Calculated properties

Au1 Ba2 Sb1 in P4/mmm, #123, Sr_Ba, substituted fraction x = 1/16 by hybrid DFT (HSE06) -> substitution energy E_sub 0.16 eV
Al3 As1 P2 in P2_1, #4, Si_P (site 2 of 2), substituted fraction x = 1/16 by DFT (PBEsol) -> substitution energy E_sub 2.51 eV
Ag2 Cu1 S4 Sb1 in I-42m, #121, Se_S, substituted fraction x = 1/16 by DFT (PBEsol) -> substitution energy E_sub 0.16 eV
Mo3 Nb1 Ti2 in C2, #5, Cr_Mo (next to 6 Mo, 4 Nb and 4 Ti), substituted fraction x = 1/12 by DFT (PBEsol) -> substitution energy E_sub 0.47 eV
Mo3VS4Te4 in Pm, As substituting for Te (site 3 of 4), 1 in 8 by rVV10 -> substitution energy E_sub 0.33 eV
ordered Si0.5Ge0.1875Sn0.3125 in P1, #1, Pb_Si (site 5 of 8), substituted fraction x = 1/16 by hybrid DFT (HSE06) (remark: doubtful: it includes the strain energy of another functional's geometry) -> substitution energy E_sub 0.88 eV
Co2 Si2 Zr1 in I4/mmm, #139, Cd_Zr, substituted fraction x = 1/5 by MACE-MPA-0 (machine-learned potential) -> substitution energy E_sub 3.42 eV
3R-CuAlO2, Co_Cu, substituted fraction x = 1/16 by DFT (PBEsol) -> substitution energy E_sub 1.20 eV
O3 Si1 Zn1 in Ibam, #72, Ga_Si, substituted fraction x = 1/12 by hybrid DFT (HSE06) (remark: doubtful: it includes the strain energy of another functional's geometry) -> substitution energy E_sub 6.24 eV
Ba2 O6 Sn1 Zr1 in Fm-3m, #225, Se_O, substituted fraction x = 1/24 by SevenNet-l3i5 (machine-learned potential) -> substitution energy E_sub 5.13 eV
cubic BAs in F-43m, Ga substituting for B, 1 in 16 by TM (remark: doubtful: it includes the strain energy of another functional's geometry) -> substitution energy E_sub 0.83 eV
Al1 Au2 Ca1 in R-3m, #166, Sr_Ca, substituted fraction x = 1/8 by hybrid DFT (HSE06) -> substitution energy E_sub 0.05 eV
Ga3 Ir1 Y2 in P6_3/mmc, #194, Ge_Ga, substituted fraction x = 1/18 by DFT (r2SCAN) -> substitution energy E_sub 0.49 eV
Mn3 Rh2 Se8 in C2/m, #12, Mo_Mn (site 1 of 2), substituted fraction x = 1/6 by TM (remark: not the ground state; doubtful: it includes the strain energy of another functional's geometry) -> substitution energy E_sub 1.59 eV
S2 Te1 in C2, #5, Se_S, substituted fraction x = 1/16 by r2SCAN+D3(BJ) -> substitution energy E_sub 0.06 eV
Cu1 O4 S1 in P-42c, #112, Cl_O, substituted fraction x = 1/16 by vdW-DF (remark: doubtful: it includes the strain energy of another functional's geometry) -> substitution energy E_sub 0.56 eV